1. BrF$_5$NaRu [P$\bar{1}$, triclinic]: r2SCAN+rVV10 formation energy -2.05 eV per atom
2. As$_2$MgSc$_2$ [P4/mbm, tetragonal]: r2SCAN formation energy -1.14 eV per atom
3. AgBiI$_4$ [P2/m, monoclinic]: r2SCAN+rVV10 formation energy -0.41 eV per atom
4. AsGaSc$_2$ [Cmcm, orthorhombic]: r2SCAN formation energy -1.13 eV per atom
5. F$_6$Tl$_3$Y [P2$_1$/c, monoclinic]: r2SCAN formation energy -2.88 eV per atom
6. Ba$_2$S$_6$TiZr [P3m1, trigonal]: r2SCAN+rVV10 formation energy -2.02 eV per atom
7. BeCr$_2$O$_7$ [I4$_1$, tetragonal]: r2SCAN+U formation energy -1.77 eV per atom
8. MnO$_2$Ra [Cmce, orthorhombic]: r2SCAN+U formation energy -2.34 eV per atom
9. Na$_7$NbSe$_8$Si [P1, triclinic]: HSE06 formation energy -1.07 eV per atom
10. Ni3O4 [Cmmm]: r2SCAN+U formation energy -1.06 eV per atom
11. ilmenite-type IrMnO$_3$: r2SCAN+U formation energy -1.34 eV per atom
12. Hf$_3$NZr$_5$ [P3m1, trigonal]: r2SCAN formation energy -0.46 eV per atom
13. Cu$_2$GeLi [Fm$\bar{3}$m, cubic]: r2SCAN formation energy -0.17 eV per atom
14. AlFO [P31m, trigonal]: r2SCAN+D4 formation energy -3.44 eV per atom
15. CoLi$_2$O$_3$ [P2$_1$/m, monoclinic]: r2SCAN+U formation energy -1.68 eV per atom
16. B$_2$NiTa [Pnma, orthorhombic]: r2SCAN formation energy -0.66 eV per atom
17. Fe2GaAl [I4/mmm]: r2SCAN formation energy -0.11 eV per atom
18. Nb$_2$Zn [I4/mmm, tetragonal]: r2SCAN formation energy 0.02 eV per atom
19. LaSb$_{12}$Th$_4$ [Im$\bar{3}$, cubic]: r2SCAN formation energy -0.33 eV per atom
20. Al$_5$Fe$_2$Mg [Pnnm, orthorhombic]: r2SCAN formation energy -0.12 eV per atom
21. NpSe$_2$ [Immm, orthorhombic]: r2SCAN+rVV10 formation energy -1.63 eV per atom
22. C$_4$MgTa$_3$ [Pm$\bar{3}$m, cubic]: PBEsol formation energy -0.37 eV per atom
23. theophrastite (H$_2$NiO$_2$): r2SCAN+U+rVV10 formation energy -1.16 eV per atom; vs measured: formation enthalpy = -128.6 kcal/mol (C6 type, 298 K)
24. Pt$_3$S$_3$SeTl$_2$ [P$\bar{1}$, triclinic]: r2SCAN+rVV10 formation energy -0.45 eV per atom
25. Rb2PtI6 [Fm-3m]: PBE formation energy -0.79 eV per atom
26. Co$_3$F$_2$NiO$_3$ [P3m1, trigonal]: r2SCAN+rVV10 formation energy -1.47 eV per atom
27. C$_2$GeSiV$_4$ [P$\bar{6}$m2, hexagonal]: r2SCAN formation energy -0.56 eV per atom
28. C$_2$CaMgO$_6$ [R32, rhombohedral]: HSE06 formation energy -2.20 eV per atom; vs measured: C2CaMgO6 (R-3): formation enthalpy = -2326.3 kJ/mol (298.15 K)
29. Al$_8$Mn$_4$Sc [I4/mmm, tetragonal]: r2SCAN formation energy -0.34 eV per atom
30. FeNaNbO$_4$ [Cm, monoclinic]: r2SCAN+U formation energy -2.33 eV per atom
31. Sc3Ti [P63/mmc]: PBE formation energy 0.07 eV per atom
32. BiO$_8$TaThTi [I$\bar{4}$, tetragonal]: r2SCAN formation energy -3.04 eV per atom